First-principles data

Compound; Symmetry; System; Functional; Remark; Result
cubic MgTlBi; F4̄3m; -; WC; -; theoretical E_g 0.4 eV
monoclinic InAl₂PSb₂; Cm; -; optB88-vdW; -; density of states N(E) averaged over approximately E_F ± 0.4 eV 0.062 states/eV per atom
orthorhombic In₂Au₄SbBi; Fmmm; -; DFT (PBEsol); -; bulk elastic modulus 82 GPa
tetragonal MgCu₂GeTe₄; I4̄2m; +4.5% biaxial (001) strain at constant perpendicular cell length; MACE-MPA-0 (machine-learned potential); -; "strain energy per atom 32.69 meV/atom; average in-plane normal stress (+ tensile, − compressive) 3.608 GPa"
orthorhombic Zr₅In; Cmmm; -; DFT-LDA; doubtful: the average over energy may be far from the value at the Fermi level itself, and can even change the other way; density of states N(E) averaged over approximately E_F ± 0.2 eV 1.202 states/eV per atom
tetragonal BeCuAgGeTe₄; I4̄; -; HSE06 hybrid DFT; doubtful; theoretical direct gap E_g,dir 0.278 eV
monoclinic La₃Y₃Bi₃Te₂Se; Cm; -; r2SCAN meta-GGA; -; cell volume per atom 32 Å^3/atom
tetragonal CsKCa₂P₂; P4mm; -; r2SCAN meta-GGA; -; formation energy -1.0 eV atom⁻¹